DFT results

Compound, Case, Functional, Remark, Result
ligand exchange reaction [In(H₂O)₆]³⁺ + C₂H₃N₄⁻ → [In(C₂H₄N₄)(OH)(H₂O)₄]²⁺ + H₂O in water, "ligand, in any protonation state: 3-amino-1,2,4-triazole", DLPNO-CCSD(T)/CBS//B3LYP-D4 plus ωB97M-V/SMD solvation with no outer waters, the same calculation in ωB97M-V/SMD missed its lab check; the method's mean absolute error on like measurements is 9.5 log units, log K for binding at 25 °C 21.1
[TiCl₃(H₂O)₃]+ + Cl- = [TiCl₄(H₂O)₂] + H₂O (aqueous), -, r2SCAN-D4/SMD//B3LYP-D4 with no outer waters, the same calculation in ωB97M-V/SMD missed its lab check; the method's mean absolute error on like measurements is 8.8 log units, log K for binding at 25 °C 11.6
stepwise complex formation [ScF₄(H₂O)₂]⁻ + F⁻ ⇌ [ScF₅(H₂O)]²⁻ + H₂O in water, -, ωB97M-V/SMD//B3LYP-D4 with 12 explicit outer waters plus a DLPNO-CCSD(T) correction found without them, the same calculation in ωB97M-V/SMD missed its lab check; the method's mean absolute error on like measurements is 2.3 log units, log K for binding at 25 °C 3.5
binding of C₃H₃N₂⁻ to [Cu(C₃H₄N₂)(OH)] in water to give [Cu(C₃H₃N₂)₂]⁻ and H₂O, "ligand, in any protonation state: imidazole", DLPNO-CCSD(T)/CBS//B3LYP-D4 plus ωB97M-V/SMD solvation with no outer waters, the same calculation in ωB97M-V/SMD missed its lab check; the method's mean absolute error on like measurements is 9.5 log units, log K for binding at 25 °C 8.0
reaction [Cd(H₂O)₇]²⁺ + C₂H₃O₂⁻ ⇌ [Cd(C₂H₃O₂)(H₂O)₅]⁺ + 2 H₂O in aqueous solution, "ligand, in any protonation state: acetate", r2SCAN-D4/SMD//B3LYP-D4 with 12 explicit outer waters, the same calculation in ωB97M-V/SMD missed its lab check; the method's mean absolute error on like measurements is 1.9 log units, log K for binding at 25 °C 3.2
reaction [Cu(H₂O)₄]⁺ + C₅H₇NO₄²⁻ ⇌ [Cu(C₅H₇NO₄)(H₂O)]⁻ + 3 H₂O in aqueous solution, "ligand, in any protonation state: L-glutamate", LC-ωPBE-D3(BJ)/SMD//B3LYP-D4 with no outer waters, the same calculation in ωB97M-V/SMD missed its lab check; the method's mean absolute error on like measurements is 8.8 log units, log K for binding at 25 °C 15.7
complexation equilibrium [Ga(H₃SiO₄)(H₂O)₅]²⁺ + H₃SiO₄⁻ ⇌ [Ga(H₃SiO₄)₂(H₂O)₄]⁺ + H₂O in water, "ligand, in any protonation state: silicate", ωB97M-V/SMD//B3LYP-D4 with 12 explicit outer waters, this method missed its lab check; the method's mean absolute error on like measurements is 1.8 log units, log K for binding at 25 °C 5.7; standard reaction Gibbs energy at 25 °C -32.6 kJ mol⁻¹
the aqueous equilibrium [Pb(H2O)6]²⁺ + C5H7O2⁻ ⇌ [Pb(C5H7O2)(H2O)3]⁺ + 3 H2O, "ligand, in any protonation state: acetylacetonate", LC-ωPBE-D3(BJ)/SMD//B3LYP-D4 with no outer waters, the same calculation in ωB97M-V/SMD missed its lab check; the method's mean absolute error on like measurements is 8.8 log units, log K for binding at 25 °C 15.0
aqueous equilibrium [In(HO2)(H2O)5]²⁺ + HO2⁻ ⇌ [In(HO2)2(H2O)5]⁺, "ligand, in any protonation state: peroxide", ωB97M-V/SMD//B3LYP-D4 with no outer waters, this method missed its lab check; the method's mean absolute error on like measurements is 8.1 log units, log K for binding at 25 °C 12.2; standard reaction Gibbs energy at 25 °C -69.6 kJ mol⁻¹
stepwise complex formation [PtCl₃(H₂O)]⁻ + Cl⁻ ⇌ [PtCl₄]²⁻ + H₂O in water, -, ωB97M-V/SMD//B3LYP-D4 with no outer waters, this method missed its lab check; the method's mean absolute error on like measurements is 8.1 log units, log K for binding at 25 °C 6.5; standard reaction Gibbs energy at 25 °C -36.9 kJ mol⁻¹
the aqueous equilibrium [SbF4(H2O)]⁻ + F⁻ ⇌ [SbF5]²⁻ + H2O, -, PBE0-D3(BJ)/SMD//B3LYP-D4 with no outer waters, the same calculation in ωB97M-V/SMD missed its lab check; the method's mean absolute error on like measurements is 8.8 log units, log K for binding at 25 °C 8.4
complex formation step C₃H₄N₂ + [Au(H₂O)₄]³⁺ ⇌ [Au(C₃H₄N₂)(H₂O)₃]³⁺ + H₂O in aqueous medium, "ligand, in any protonation state: imidazole", r2SCAN-D4/SMD//B3LYP-D4 with no outer waters, the same calculation in ωB97M-V/SMD missed its lab check; the method's mean absolute error on like measurements is 8.8 log units, log K for binding at 25 °C 20.8
the aqueous equilibrium [Cu(H2O)4]⁺ + C10H12N2O8⁴⁻ ⇌ [Cu(C10H12N2O8)(H2O)]³⁻ + 3 H2O, "ligand, in any protonation state: ethylenediaminetetraacetate", ωB97M-V/C-PCM//B3LYP-D4 with no outer waters, the same calculation in ωB97M-V/SMD missed its lab check, log K for binding at 25 °C 28.8
reaction of [Cu(H₂O)₆]²⁺ with C₃H₁₀N₂ in water to give [Cu(C₃H₁₀N₂)(H₂O)₃]²⁺ and 3 H₂O, "ligand, in any protonation state: 1,3-diaminopropane", r2SCAN-D4/SMD//B3LYP-D4 with 12 explicit outer waters, the same calculation in ωB97M-V/SMD missed its lab check; the method's mean absolute error on like measurements is 1.9 log units, log K for binding at 25 °C 15.6
the aqueous equilibrium [IrCl3(H2O)3] + Cl⁻ ⇌ [IrCl4(H2O)2]⁻ + H2O, -, DLPNO-CCSD(T)/CBS//B3LYP-D4 plus ωB97M-V/SMD solvation with no outer waters, the same calculation in ωB97M-V/SMD missed its lab check; the method's mean absolute error on like measurements is 9.5 log units, log K for binding at 25 °C 9.6
ligand exchange reaction [Ga(H₂O)₆]³⁺ + NO₂⁻ → [Ga(NO₂)(H₂O)₅]²⁺ + H₂O in water, "ligand, in any protonation state: nitrite", LC-ωPBE-D3(BJ)/SMD//B3LYP-D4 with no outer waters, the same calculation in ωB97M-V/SMD missed its lab check; the method's mean absolute error on like measurements is 8.8 log units, log K for binding at 25 °C 6.8